Computed values

Calculations on Tc5Si3 [#140] with GGA-PBEsol yield a G of 107 GPa and a tensile modulus of 286 GPa.
With band alignment in G0W0 (on r2SCAN's bands), we obtain for the (100) LaWBO6 surface [#4] (atoms: as cut) an IP (G0W0) of 9.44 eV and an electron affinity χ at the G_0W_0 level of 3.13 eV.
Calculations on the (01-18) CdSn2As2 surface [#166] with r2SCAN+rVV10 yield a vacuum work function of 4.3 eV.
With r2SCAN meta-GGA, we obtain for the (310) NdMg12 surface [#139] a surface energy σ of 0.9 J m-2.
With r2SCAN meta-GGA, we obtain for the (11-1) surface of LiLuCl4 [P2/c] a surface energy σ of 0.2 J m-2.
With r2SCAN meta-GGA, we obtain for Rb24Pb7MnF48 [#2] a ΔHf of -2.7 eV atom⁻¹.
With r2SCAN, against HSE06's band edges, we obtain for interstitial carbon (C(i)) in YScO3 [#73] a donor level below the CBM of 1.95 eV and a depth of the deepest CTL from the closest band edge of 2.79 eV.
With r2SCAN meta-GGA, we obtain for the (100) surface of ZrRh2Au [P4/mmm] a surface energy σ of 2.2 J m-2.